Calculated properties

According to r2SCAN on HSE06 geometries, Pt on Zn's site in wurtzite ZnO (P63mc) (charge +2, spin 1, about C3v symmetry, nucleus: O with 1 Pt at 2.01 Å and 3 Zn at 2.02 to 2.07 Å, 2.01 Å from the atom with the most spin, mean of 3 alike) (remark: the ground state is unsure; in a test radical the isotropic part was over 25% off the all-electron value) has a ¹⁷O Fermi contact term of -35.8 MHz and a ¹⁷O anisotropic HFCC A_aniso (A∥ = A_iso + 2A_aniso) of 11.2 MHz.

According to RPBE//r2SCAN+rVV10, the etch step *Hf + *OH + HF(g) + HF(g) → *Hf-F + HF(g) + H2O(g) (HF turning OH into H2O, with a second HF as the proton's relay) on hydroxylated monoclinic HfO2(-111) with terminal OH, bridging OH and H2O densities of 2.3, 2.3 and 2.3 nm⁻², respectively (lateral cell area of 1.31 nm²) (remark: not checked against measurements; a barrierless path may exist; a better way to the gas may need less; a higher saddle may lie on the way; a lower path may exist; the saddle covers only a later part of the step) has an effective activation energy E_a,eff (largest uphill climb from any state to a later one, desorption included) of 1.00 eV.

At the r2SCAN+rVV10 level, the reaction O-H* + MoCp2H2 → O-MoH(C5H5)2* + H2 (MoCp2H2 = bis(cyclopentadienyl)dihydridomolybdenum) at a full inhibitor layer of bis(dimethylamino)dimethylsilane (bound by SiMe2(NMe2)2 + H* → SiC4H12N* + C2H7N; 2.1 per nm²), less one molecule per cell, on amorphous SiO2 surface with an OH density of 4.1 nm⁻² (lateral cell area: 1.45 nm²) (remark: a spectator ligand has slipped on or left its metal; includes a rearrangement of the surface; one patch of a glass that a learned potential made; the reference layer relaxed to a lower form; the slab has a lower form) shows a Bader charge of the reacting O atom at the transition state of -1.45 e and a Bader charge of the reacting Mo atom at the transition state of 1.50 e.

According to r2SCAN + Boltzmann transport with a constant mean free path, L12 Mg3In (Pm-3m, #221) (r2SCAN-relaxed structure) (remark: this method missed its lab check; the mean Hall coefficient's sign depends on the scattering that is assumed; the bands' parts of the mean Hall coefficient nearly cancel, so unequal scattering could change even its sign) has an ordinary Hall coefficient for ω_cτ ≪ 1 at 295 K (R_H < 0 for electrons) of 0.137 ×10⁻¹⁰ m³/C.